Calculated properties

| Crystal | Case | Functional | Mean Born effective charge of N (perpendicular to c) [e] | Mean Born effective charge of N (along c) [e] |
|---|---|---|---|---|
| wurtzite AlN co-doped with Mg (16.7% of cation sites) and Ta (8.33% of cation sites) | (0001) film, biaxial strain ε = +1%, one quasi-random cation arrangement in an Al36Mg8Ta4N48 cell | r2SCAN+rVV10 | -2.56 | -2.75 |
| wurtzite-type Al0.75Sc0.25N containing Hf at 6.25% of cation sites and charge-balancing cation vacancies at 2.08% of cation sites | (0001) film, biaxial strain ε = -1%, one quasi-random cation arrangement in an Al32Sc12Hf3N48 cell | r2SCAN+rVV10 | -2.74 | -2.94 |
| wurtzite Al0.75Sc0.25N with B on 12.5% of the cation sites | stress-free, one quasi-random Al30Sc12B6N48 cell | r2SCAN+rVV10 | -2.71 | -2.90 |
| wurtzite AlN with Ca on 8.33% of the cation sites and Zr on 8.33% of the cation sites | (0001) film at 0% biaxial strain, one quasi-random Al40Ca4Zr4N48 cell | r2SCAN+rVV10 | -2.65 | -2.81 |
| Ga-substituted wurtzite Al0.75Sc0.25N (8.33% cation-site substitution) | (0001) film, biaxial strain ε = -1%, one quasi-random cation arrangement in an Al32Sc12Ga4N48 cell | r2SCAN+rVV10 | -2.71 | -2.84 |
| Lu-substituted wurtzite Al0.83Sc0.17N (8.33% cation-site substitution) | stress-free, Al36Sc8Lu4N48 SQS supercell, one configuration | r2SCAN+rVV10 | -2.69 | -2.86 |
| wurtzite AlN with Mg on 16.7% of the cation sites and Zr on 16.7% of the cation sites | (0001) film at -2% biaxial strain, one quasi-random Al32Mg8Zr8N48 cell | r2SCAN+rVV10 | -2.69 | -2.83 |
| La-substituted wurtzite Al0.67Sc0.33N (8.33% cation-site substitution) | (0001) film, biaxial strain ε = -2%, one quasi-random cation arrangement in an Al28Sc16La4N48 cell | r2SCAN+rVV10 | -2.90 | -3.01 |
| wurtzite GaN co-doped with Sr (25% of cation sites) and Zr (25% of cation sites) | stress-free, Ga24Sr12Zr12N48 SQS supercell, one configuration | r2SCAN+rVV10 | -2.95 | -3.02 |
| wurtzite AlN co-doped with B (8.33% of cation sites) and La (8.33% of cation sites) | stress-free, Al40B4La4N48 SQS supercell, one configuration | r2SCAN+rVV10 | -2.66 | -2.82 |
| wurtzite GaN co-doped with Zn (16.7% of cation sites) and Hf (16.7% of cation sites) | stress-free, Ga32Zn8Hf8N48 SQS supercell, one configuration | r2SCAN+rVV10 | -2.72 | -2.90 |
| Y-substituted wurtzite Al0.83Sc0.17N (16.7% cation-site substitution) | stress-free, Al32Sc8Y8N48 SQS supercell, one configuration | r2SCAN+rVV10 | -2.79 | -2.92 |